* MgO in Fm-3m, Li on Mg's site next to interstitial H, charge 0, Cs symmetry: DFT (r2SCAN) H–O bond length at the defect 0.974 Å, H···O distance from the defect H atom to the nearest acceptor it points toward 2.025 Å, Li–H bond length at the defect 1.736 Å, total spin magnetic moment 0 μB
* (10-10) surface of AlN with one OH group bonded to each outermost aluminum and one hydrogen atom to each outermost nitrogen, band of the bend of OH bonded to Al (mixed with the Al-O stretch of OH bonded to Al; the higher in wavenumber of 2 such; one mode per cell) at the reacting site after the step O-H* + MoO2Cl2 → O-MoO2Cl* + HCl, 0.9 nm² cell: rev-vdW-DF2 (remark: the product may have lower forms) harmonic wavenumber 800 1/cm
* zinc-blende Si0.5Ge0.5, Ag-for-Si substitution, an ordered alloy, charge +1, spin 1, about Cs symmetry: r²SCAN on HSE06 geometries combined contribution of all silver atoms to the net spin magnetisation 0.26 electrons, combined contribution of all germanium atoms to the net spin magnetisation 1.22 electrons, combined contribution of all silicon atoms to the net spin magnetisation 0.52 electrons
* scandium-doped GaP (F-43m) with a dopant concentration of 7.7×10²⁰ atoms/cm³ (3.12% of the gallium replaced), periodic array of neutral dopants, at the undoped r2SCAN lattice, no spin-orbit coupling: HSE06 on r²SCAN geometries (remark: not checked against measurements) energy shift of the top of the valence band on doping, with the cores of the host atoms lined up -0.067 eV, unfolded weight at the valence band edge E_v 97 %, percentage contribution of scandium to the valence band maximum (VBM) 2.9 %, change in CBM energy due to doping, with the host atom cores as reference -0.094 eV, CBM spectral weight 85 %, percentage contribution of scandium to the conduction band minimum (CBM) 18 %
* IGZO in P2/m, monoclinic, complex formed by a Si-for-Ga substitution and a N-for-O substitution, with its cations ordered, on the O site with 2 Ga + 2 Zn neighbours at a mean 2.03 Å, net spin 0 μB at charge +2 and 1 μB at charge +1, in a metastable form at charge +2: hybrid DFT (HSE06) (remark: a lower electronic state was found; one vibration describes it poorly; from an extrapolated curve; such values missed their lab check) Huang–Rhys factor on the q = +1 potential energy surface, starting from the q = +2 structure 130
* wurtzite gallium nitride in P63mc, hexagonal, complex formed by the Ga vacancy and a Sc-for-Ga substitution, charge -1, spin 1, about Cs symmetry, nucleus: Sc with 4 N at 1.97 to 2.16 Å, part of the defect, 4.56 Å from the atom with the most spin: hybrid DFT (HSE06) (remark: transition-metal guests' couplings missed their lab check) isotropic component of the ⁴⁵Sc hyperfine interaction -0.57 MHz, anisotropic hyperfine constant b of ⁴⁵Sc (A∥ = a + 2b) 0.59 MHz
* tantalum nitride in P-62m, hexagonal, Ru impurity, rich limits set by the pure elements or spontaneous vacancies, ignoring other compounds: optB86b-vdW on r²SCAN geometries (remark: the same calculation in r2SCAN missed its lab check; may not be converged with the cell's size; this route is in doubt) equilibrium activation energy for diffusion by the Ta vacancy mechanism, relative to its most stable site (Ta-rich limit) 6.35 eV, equilibrium activation energy Q for diffusion via Ta vacancies in the N-rich limit, measured from its lowest-energy site 3.67 eV
* F diffusion along the coincidence interface of Cu(111) with Ru(0001), matched at 13:12 surface cells, rotated by 16.1°, Ru strained by -2.7% and -2.7%: DFT (PBEsol) (remark: the same calculation in r2SCAN missed its lab check; an idealized interface) energy change on segregation from the lowest-energy site in bulk Cu (negative if energetically favourable) -0.49 eV
* Mo deposition on an Mo(110) substrate by thermal ALD with sequential exposures to MoO2Cl2 and then N2H4, doses: 10 Pa for 2 s then 100 Pa for 10 s, with 5 s purges: a mean-field microkinetic model on optB88-vdW//rev-vdW-DF2 (worse than guessing on published processes) (remark: this model missed its lab check; saturation is unsure, as dense layers rebuild the surface; no growth of Mo, with solid MoO2 favoured; that may be false, as this functional puts deposition too far uphill) net areal density of Mo atoms added per cycle at 400 °C 0.00 atoms/nm²
* cubic Y2O3 in Ia-3, F on O's site next to Zr on Y's site, in its lowest form at each charge: hybrid DFT (HSE06) (remark: the supercell may bias an open shell's anisotropy; not checked against measurements) change in defect formation energy at -1.5% volumetric strain under hydrostatic deformation, charge state -1, Fermi level at the VBM 50 meV, change in defect formation energy at +1.5% volumetric strain under hydrostatic deformation, charge state -1, Fermi level at the VBM -54 meV, formation energy shift for q = -1 at E_F = E_V under -2% in-plane biaxial strain on (001), energetically preferred orientation 25 meV, formation energy shift for q = -1 at E_F = E_V under +2% in-plane biaxial strain on (001), energetically preferred orientation -162 meV, E_form(ε = -1%) − E_form(ε = 0), uniaxial σ ∥ [110], q = -1, E_F = E_V, lowest-energy orientation -28 meV, E_form(ε = +1%) − E_form(ε = 0), uniaxial σ ∥ [110], q = -1, E_F = E_V, lowest-energy orientation -56 meV
* molybdenum segregated at the Ru(0001)∥TiN(001) coincidence interface, substituting on the most open Ru site, one solute atom per 1.01 nm², matched at 16:11 surface cells, rotated by 4.3°, TiN strained by 3.1% and -0.2%: DFT (r2SCAN) (remark: not checked against measurements; an idealized interface, with no sites tried inside the TiN) energy change on moving the solute from a substitutional site in bulk Ru to the segregation site -0.29 eV
* Zr(CH3NCH2)(N(CH3)2)3 adsorbed on Al-terminated D023-ZrAl3(110): rev-vdW-DF2 adsorbate net charge from Bader charge analysis -1.45 e, ΔΦ (after minus before adsorption) at one adsorbate per 2.45 nm² -0.75 eV, highest harmonic wavenumber of the adsorbate 3046 1/cm
* regular Si-O bond near the SiO2/Si(001) interface, 0.7 Å into the amorphous SiO2 from interface 1, total charge 0, reaction: among the atoms of Si-O + HF, a step that breaks F-H and forms Si-F and O-H: HISS (remark: one path at one site in one model; the reactants have a lower arrangement; not checked against measurements) energy difference between final and initial states, E_f − E_i 0.59 eV
* diamond cubic silicon, complex formed by the Na interstitial and substitutional Pt, charge +1, atom: Si with 3 Si at 2.30 to 2.51 Å, 1 Pt at 2.39 Å and 1 Na at 2.58 Å, 2.4 Å from the defect: HSE06 ΔSCF on r²SCAN geometries (remark: such values missed their lab check; the ground state's spin is unsure; one k-point can split like atoms by about 0.3 eV; the frozen core may make Si's shifts 10 to 20% too large) Si 2p BE shift vs. pristine crystal 0.48 eV
* reaction SiH2I2* → SiH2I* + I* on Co/Si-terminated CoSi(100) precovered with 1.9 (EtCp) per nm², 1.56 nm² cell: rev-vdW-DF2 (remark: not checked against measurements; it may split as it lands) ΔE of reaction with adsorbates at infinite separation -0.80 eV
* zinc-blende boron nitride, N self-interstitial, charge 0, D2 but nearly D2d symmetry, local vibrational mode: the 2nd highest of 2: DFT (r2SCAN) (remark: may lie within the host's longitudinal optical band) harmonic ¹⁴N → ¹⁵N isotope shift for the defect N atom -19.6 1/cm
* NbC in Fm-3m, Pt migration by the vacancy mechanism, on C's site, paired with a vacancy of C: optB86b-vdW on r²SCAN geometries (remark: the same calculation in r2SCAN missed its lab check) activation energy of diffusion at a fixed vacancy concentration 3.09 eV
* the second transition state in the aqueous cleavage of the Zn-O bond of Zn(OH)(H2O)2-OZn(OH)(H2O)2 (a cluster model of an oxide of In, Ga, Zn or Sn, such as IGZO or ITO) by H2PO4⁻, 3 further explicit waters, etchant at 1 mol/L, a path on which the metal first binds the new group; at this point: H transfer: ωB97M-V/SMD//B3LYP-D4 Wiberg bond index of the Zn–O bond to the leaving group 0.09, IAO partial charge of the central Zn 1.55 e, IAO charge on the leaving O -0.92 e
* bare ZrN(100), ordered monolayer of the carboxylic acid C13H26O2 (R-COOH → RCOO* + ½ H2, R = dodecyl), 3.82 molecules per nm², 2 per cell: rev-vdW-DF2 (remark: this kind of calculation missed its lab check; such changes were mostly too negative) work function difference (coated minus uncoated) 0.14 eV
* SiHCl3 adsorbed on Si-terminated Mo3Si(110) precovered with 8.9 C per nm², 1.35 nm² cell: rev-vdW-DF2 (remark: this method missed its lab check on clean surfaces; the surface itself rearranges; may include a further rebuilding of the surface) binding energy to the surface (negative if bound) -0.48 eV
* α-cristobalite SiO2(101) with 2.4 OSiMe3 and 2.4 OH per nm², C atom (in a molecule with no bond to the surface; bonded to H and 2 C; one of 5 alike) of intact adsorbed SiPh(OMe)3, coverage 0.61 per nm²: HSE06 ΔSCF on r²SCAN+rVV10 geometries (remark: not checked against measurements; one of several forms of this termination) core-level C 1s binding-energy shift (relative to C bonded to H and 2 C in gaseous SiPh(OMe)3, a mean over 5 such atoms) -0.15 eV
* fluorinated (-111)-oriented slab of monoclinic HfO2 with 18.3 × 10¹⁴ fluorine atoms per cm², reaction Hf(hfac)2* + F* + Hhfac(g) → Hf(hfac)3* + HF(g) at a top Hf atom (originally bonded to 6 F; already out on the surface, 6.3 Å from its lattice site), in a rebuilt form of the surface, 1.31 nm² cell: r²SCAN+rVV10 (remark: not checked against measurements; crowded by its periodic images; the surface has many rebuilt forms, and lower ones may exist; the surface is metastable, as it has a lower form) reaction energy ΔE for taking up the ligand 0.37 eV
* Al3Ni2 in P-3m1, trigonal, unsupported (11-20) film with a thickness of 0.8 nm, made, 4 atomic layers, 300 K, current along [0001], by projection on atomic spheres: DFT (r2SCAN) ballistic conductance projected onto layer 1 from the top (Al + Ni), normalized to the total 27.6 %, ballistic conductance projected onto layer 2 from the top (Al + Ni), normalized to the total 22.4 %
* α-alumina in R-3c, rhombohedral, As-for-O substitution, net spin 1 μB at charge +2 and 0 μB at charge +1: hybrid DFT (HSE06) (remark: one charge is never the lowest (negative U)) transition level ε(+/2+) measured from the VBM 3.02 eV, transition level ε(+/2+) measured down from the CBM 5.09 eV